[the study of doping limits (r2SCAN, against HSE06's band edges)] cubic BAs (space group F-43m): CBM energy minus n-type Fermi-level pinning energy = -0.20 eV, p-type doping limit relative to the valence band maximum = -0.98 eV
[r2SCAN+rVV10] A15 Ta, (111) facet: WF = 3.92 eV [expt.: Ta (bcc, Im-3m): work function = 4 eV (single crystal, (111) face, thermionic emission)]
[DFT (r2SCAN)] AlOs3Hf2 (space group #166), (0001) facet: specific surface energy = 2.42 J m-2
[the study of a defect (r2SCAN, against HSE06's band edges)] SnHgCu2TeS3 (space group #8), hydrogen at an interstitial site: defect formation enthalpy at mid-gap EF under the growth conditions most favourable to the defect = 1.11 eV
[r2SCAN+rVV10] Ge2SiSe6 (space group #122): hydrogenic acceptor level depth EA − EV = 104.0 meV, orbit radius of an acceptor-bound hole in the hydrogenic model = 7.6 Å, donor level depth EC − ED (hydrogenic model) = 181.4 meV, aB* of a hydrogen-like donor = 4.4 Å, static relative permittivity εr screening a point charge = 9.2
[DFT (r2SCAN)] ordered BeSnAs1.5P0.5 (space group #5), (101) facet (remark: on (101), next to As and Sn): DFT-r2SCAN energy of side-by-side H2 dissociation products = -0.92 eV
[DFT (r2SCAN)] Nb2OF5 (space group #139), (310) facet: specific surface energy = 0.59 J m-2
[DFT (r2SCAN)] ordered Mg0.4Hg0.2Cd0.4Se (space group #119): electronic dielectric permittivity εel (r2SCAN meta-GGA) = 6.13
[an optimally tuned hybrid (PBE-based, with a spin-orbit correction)] SnCs2As2 (space group #72): computed smallest vertical gap minus fundamental gap at the optimally tuned hybrid level = 0.31 eV
[DFT (r2SCAN)] ZrGeO4 (space group #88), (001) facet: specific surface energy = 1.14 J m-2
[RPBE] Ir2Zr3Ho (space group #227), (111) facet, slab: large: DFT (RPBE) adsorption energy for O* = -3.50 eV
[RPBE] AlZr6N (space group #148), (3-2-12) facet: DFT (RPBE) adsorption energy for H* = -0.841 eV
[HSE06+D3] chalcopyrite MgSnAs2 (space group I-42d): mean atomic volume = 26.4 Å³ per atom
[the study of doping limits (r2SCAN+rVV10, against HSE06's band edges)] SnMgCs2Te4 (space group #121): CBM energy minus n-type Fermi-level pinning energy = 0.11 eV
[DFT (r2SCAN)] TiMg7Ag24F48 (space group #2): crystal density = 5.81 g/cm^3, energy relative to competing phases = 31 meV per atom, cohesive energy = 3.64 eV/atom, D(EF) = 0.33 per eV per atom
[r2SCAN+rVV10, averaged at 300 K] RbCdNO3Cl2 (space group #194): average hole effective mass = 9.48 m_0